crystal  symmetry  theory  remark  offset of the lowest direct gap above the band gap calculated with DD-RSH-CAM [eV]
orthorhombic IrSbS  Pmn2₁  DD-RSH-CAM with spin-orbit coupling  -  0.46
ScNb3O6  P6322  DD-RSH-CAM with spin-orbit coupling  -  0.00
monoclinic NaLiBe₃O₄  C2/m  DD-RSH-CAM  -  0.21
monoclinic Y₇Bi₃O₁₀Cl₁₀  Pm  DD-RSH-CAM with spin-orbit coupling  -  0.04
Ca2MgTe3  P63/mcm  DD-RSH-CAM with spin-orbit coupling  -  0.00
monoclinic CsAg₂I₃  P2₁  DD-RSH-CAM with spin-orbit coupling  -  0.00
cubic KBiTe₂  Fd3̄m  DD-RSH-CAM with spin-orbit coupling  -  0.26
AgCd2AlS4  I-42m  DD-RSH-CAM with spin-orbit coupling  -  0.03
monoclinic Ba₄O(O₂)₃  C2/m  DD-RSH-CAM with spin-orbit coupling  -  0.00
monoclinic KTmZrSe₄  P2/c  DD-RSH-CAM  4f levels left out  0.00
rhombohedral Mg₂Sn₃O₈  R3̄m  DD-RSH-CAM with spin-orbit coupling  -  0.00
tetragonal Ba₂SrH₄Cl₂  I4/mmm  DD-RSH-CAM with spin-orbit coupling  -  0.51
orthorhombic LuSeCl  Pmmn  DD-RSH-CAM with spin-orbit coupling  -  0.09
Na2PtO2  Immm  DD-RSH-CAM with spin-orbit coupling  -  0.17
monoclinic AgInSi₂O₆  C2/c  DD-RSH-CAM with spin-orbit coupling  -  0.09
triclinic (NH₄)₃CsSn₄F₁₂  P1  DD-RSH-CAM with spin-orbit coupling  -  0.03
cubic Cs₂AgLuCl₆  Fm3̄m  DD-RSH-CAM with spin-orbit coupling  -  0.69
MgS2O7  P1  DD-RSH-CAM  -  0.00
calcite-type ScBO₃  -  DD-RSH-CAM  -  0.03
monoclinic Ca₃CdZnAs₂S₂  P2₁/m  DD-RSH-CAM with spin-orbit coupling  -  0.04
SnF2  Pbcn  DD-RSH-CAM with spin-orbit coupling  -  0.00
monoclinic C₃H₃O₃N₃  C2/c  DD-RSH-CAM  -  0.00
monoclinic Sm₂MgSiO₆  P2₁/c  DD-RSH-CAM  4f levels left out  0.13
orthorhombic InGaS₂  Pmn2₁  DD-RSH-CAM with spin-orbit coupling  -  0.27
SbO(PO4)  P4/n  DD-RSH-CAM with spin-orbit coupling  -  0.58
monoclinic Sc₄Se₃SCl₄  P2/c  DD-RSH-CAM with spin-orbit coupling  -  0.07
tetragonal GeS₂  P4₂/nmc  DD-RSH-CAM with spin-orbit coupling  -  0.15
monoclinic KAgZrSeS₂  P2₁/m  DD-RSH-CAM with spin-orbit coupling  -  0.08
chalcopyrite CuAlS₂  -  DD-RSH-CAM with spin-orbit coupling  -  0.00
orthorhombic Sc₂IF₅  Cmmm  DD-RSH-CAM with spin-orbit coupling  -  0.00
InSb3O6(PO4)2  C2/m  DD-RSH-CAM with spin-orbit coupling  -  0.00
rhombohedral Tl₃SrHgTa₃O₁₄  R3̄m  DD-RSH-CAM with spin-orbit coupling  -  0.20